DFT results

## CoMoTa2 [Fm-3m]
MACE-MPA-0 (machine-learned potential) results
remark: without LO-TO splitting
ω_max(Γ): 230 cm⁻¹

## Ti2HfCN2 [Immm]
MACE-MPA-0 (machine-learned potential) results
remark: without LO-TO splitting
ω_max(Γ): 609 cm⁻¹

## Zn2SrAsSb [P3m1]
MACE-MPA-0 (machine-learned potential) results
remark: without LO-TO splitting
ω_max(Γ): 166 cm⁻¹

## MoTaC2 [P-6m2]
DFT (LDA) results
remark: without LO-TO splitting
ω_max(Γ): 734 cm⁻¹

## GaInSSe [R3m]
PET-OMAD-S+D3(BJ) (machine-learned potential) results
remark: without LO-TO splitting
ω_max(Γ): 301 cm⁻¹

## Ge3SSeTe [P3m1]
DFT-PBEsol results
remark: without LO-TO splitting
ω_max(Γ): 216 cm⁻¹

## Pd3Pt2 [C2/m]
EAM (force field) results
remark: without LO-TO splitting
ω_max(Γ): 211 cm⁻¹

## Cu4OS [P-43m]
SevenNet-0 (machine-learned potential) results
remark: without LO-TO splitting
ω_max(Γ): 547 cm⁻¹